Simulation summary

| crystal | space group | case | functional | remark | result |
|---|---|---|---|---|---|
| GaAlS3 | Cm | - | MACE-MPA-0 (machine-learned potential) | - | minimum optical phonon frequency ω_min at the Γ point (imaginary modes negative) 70.39 cm⁻¹ |
| InGaO3 | Cm | under uniaxial strain of +1% in the [010] direction | PBE | - | conduction-band effective mass 0.17 m0 |
| LiSbO2 | P3m1 | at 4 GPa | PBE+D3 | - | calculated E_gap 0.96 eV |
| HfTiIr2Si4 | Pm | at a pressure of 6 GPa | r2SCAN | - | largest Hf–ligand distance in the first coordination shell 2.979 Å; volumetric strain -3.187 % |
| ZnSnN2 | P-6m2 | - | PET-OMAD-S (machine-learned potential) | - | ΔH_f 0.15 eV per atom |
| GeSiS4 | I-4 | - | PBEsol | - | conduction-band effective mass 0.78 m0 |
| K4ZnCSe | R3m | - | r2SCAN | doubtful: it includes the strain energy of another functional's geometry | ΔH_f -0.10 eV per atom |
| WMoSe4 | P-6m2 | +1% isotropic strain within the (0001) plane | rev-vdW-DF2 | - | conduction-band effective mass 0.56 m0 |
| Cr3InN | Pm-3m | - | PBEsol | - | calculated E_gap 0.00 eV |
| CaSO4 | F-43m | +1% axial strain along [001] at fixed cross-section | PBEsol | doubtful: differences from other cells or methods may come from unequal k-meshes, smearings or other settings | minimum optical phonon frequency ω_min at the Γ point (imaginary modes negative) 18.56 cm⁻¹ |
| PtIrGeSi | Pmn2_1 | under uniaxial strain of +2% in the [010] direction | CHGNet 0.3.0 (machine-learned potential) | - | V/N 15.8 Å³/atom |
| BiTaSe4 | - | 2D form | PBEsol | - | workfunction 5.64 eV |
| Mo2N | R-3m | - | r2SCAN+rVV10 | - | DOS within ~0.2 eV of E_F 0.536 states/eV per atom; average Fermi velocity 4.087 10⁵ m/s |
| CsSrClI2 | P4/mmm | - | MACE-MPA-0 (machine-learned potential) | - | bulk elastic modulus 14 GPa |
| Ba2HfNbO6 | P4/mmm | - | MACE-MPA-0 (machine-learned potential) | - | V/N 14.6 Å³/atom |
| IrCuAl3 | P3m1 | -3.6% biaxial strain in the (10-10) plane | PBE | - | V/N 15.0 Å³/atom |